Calculated properties

Formula, Symmetry, Case, Method, Remark, Surface formation energy [J/m2], measured
fcc titanium(001) surface, -, thickness t = 12.3 Å, rSCAN, doubtful: it includes the strain energy of another functional's geometry, 1.74, "Ti (phase not stated): mean surface energy 1.7 J/m² (high temperature, printed temperature unit doubtful)"
PtNi6, C2/m, "(100) surface, 15.0 Å film", MEAM (force field), -, 1.75, -
Na3ScCl6, P21/c, "(010) surface, 10.8 Å film", r²SCAN, doubtful: it includes the strain energy of another functional's geometry, 0.33, -
C54 titanium digermanide(100) surface, No. 70, thickness t = 6.2 Å, MACE-MPA-0 (machine-learned potential), -, 1.47, -